Formula; Symmetry; Theory; Remark; Result
BaAgAuGe2; I-4m2; r²SCAN; metallic, and in good metals electrons carry most of the heat; "κ_el at 300 K from the Wiedemann–Franz relation 35 W m-1 K-1; bulk modulus divided by modulus of rigidity 1.99; compressional wave velocity 3.67 km/s; sound velocity v_T (shear mode) 2.02 km/s; mean sound speed 2.25 km/s; Debye characteristic temperature 236 K; minimum lattice thermal conductivity κ_min 0.53 W m-1 K-1"
Y2NiCuC; P4/mmm; r²SCAN; metallic, and in good metals electrons carry most of the heat; "κ_el at 300 K from the Wiedemann–Franz relation 31 W m-1 K-1; bulk modulus divided by modulus of rigidity 2.08; compressional wave velocity 5.52 km/s; sound velocity v_T (shear mode) 2.99 km/s; mean sound speed 3.34 km/s; Debye characteristic temperature 382 K; minimum lattice thermal conductivity κ_min 0.94 W m-1 K-1"
BaRhPdGe2; I-4m2; r²SCAN; metallic, and in good metals electrons carry most of the heat; "κ_el at 300 K from the Wiedemann–Franz relation 15 W m-1 K-1; bulk modulus divided by modulus of rigidity 4.27; compressional wave velocity 3.25 km/s; sound velocity v_T (shear mode) 1.37 km/s; mean sound speed 1.55 km/s; Debye characteristic temperature 165 K; minimum lattice thermal conductivity κ_min 0.42 W m-1 K-1"
SrAu2Zn2; I4/mmm; r²SCAN; metallic, and in good metals electrons carry most of the heat; "κ_el at 300 K from the Wiedemann–Franz relation 50 W m-1 K-1; bulk modulus divided by modulus of rigidity 4.50; compressional wave velocity 3.12 km/s; sound velocity v_T (shear mode) 1.29 km/s; mean sound speed 1.46 km/s; Debye characteristic temperature 157 K; minimum lattice thermal conductivity κ_min 0.41 W m-1 K-1"
Ca2PtZn; Amm2; r²SCAN; metallic, and in good metals electrons carry most of the heat; "κ_el at 300 K from the Wiedemann–Franz relation 44 W m-1 K-1; bulk modulus divided by modulus of rigidity 2.15; compressional wave velocity 3.69 km/s; sound velocity v_T (shear mode) 1.98 km/s; mean sound speed 2.21 km/s; Debye characteristic temperature 227 K; minimum lattice thermal conductivity κ_min 0.51 W m-1 K-1"
YScTe; P4/nmm; r²SCAN+rVV10; metallic, and in good metals electrons carry most of the heat; "κ_e at 300 K (Wiedemann–Franz, r2SCAN) 17 W m-1 K-1; bulk modulus divided by modulus of rigidity 1.63; compressional wave velocity 4.78 km/s; sound velocity v_T (shear mode) 2.78 km/s; mean sound speed 3.08 km/s; Debye characteristic temperature 314 K; minimum lattice thermal conductivity κ_min 0.67 W m-1 K-1"
YIr3B2; P6/mmm; r²SCAN; metallic, and in good metals electrons carry most of the heat; "κ_el at 300 K from the Wiedemann–Franz relation 15 W m-1 K-1; bulk modulus divided by modulus of rigidity 1.97; compressional wave velocity 5.57 km/s; sound velocity v_T (shear mode) 3.07 km/s; mean sound speed 3.42 km/s; Debye characteristic temperature 429 K; minimum lattice thermal conductivity κ_min 1.2 W m-1 K-1"
MgPdPtSn; F-43m; r²SCAN; metallic, and in good metals electrons carry most of the heat; "κ_el at 300 K from the Wiedemann–Franz relation 46 W m-1 K-1; bulk modulus divided by modulus of rigidity 3.80; compressional wave velocity 4.14 km/s; sound velocity v_T (shear mode) 1.83 km/s; mean sound speed 2.06 km/s; Debye characteristic temperature 240 K; minimum lattice thermal conductivity κ_min 0.66 W m-1 K-1"
alpha-TiCr2; -; r²SCAN; metallic, and in good metals electrons carry most of the heat; "κ_el at 300 K from the Wiedemann–Franz relation 52 W m-1 K-1; bulk modulus divided by modulus of rigidity 2.67; compressional wave velocity 7.08 km/s; sound velocity v_T (shear mode) 3.54 km/s; mean sound speed 3.97 km/s; Debye characteristic temperature 500 K; minimum lattice thermal conductivity κ_min 1.4 W m-1 K-1"
Ta4W5; P-3m1; r²SCAN; metallic, and in good metals electrons carry most of the heat; "κ_el at 300 K from the Wiedemann–Franz relation 110 W m-1 K-1; bulk modulus divided by modulus of rigidity 2.95; compressional wave velocity 4.60 km/s; sound velocity v_T (shear mode) 2.22 km/s; mean sound speed 2.50 km/s; Debye characteristic temperature 291 K; minimum lattice thermal conductivity κ_min 0.77 W m-1 K-1"
Y2Rh9B6; P6/mmm; r²SCAN; metallic, and in good metals electrons carry most of the heat; "κ_el at 300 K from the Wiedemann–Franz relation 63 W m-1 K-1; bulk modulus divided by modulus of rigidity 2.01; compressional wave velocity 6.56 km/s; sound velocity v_T (shear mode) 3.58 km/s; mean sound speed 4.00 km/s; Debye characteristic temperature 500 K; minimum lattice thermal conductivity κ_min 1.3 W m-1 K-1"
ordered Hf1.5Ti0.5Pd; P4mm; r²SCAN; metallic, and in good metals electrons carry most of the heat; "κ_el at 300 K from the Wiedemann–Franz relation 34 W m-1 K-1; bulk modulus divided by modulus of rigidity 2.52; compressional wave velocity 4.31 km/s; sound velocity v_T (shear mode) 2.20 km/s; mean sound speed 2.46 km/s; Debye characteristic temperature 277 K; minimum lattice thermal conductivity κ_min 0.69 W m-1 K-1"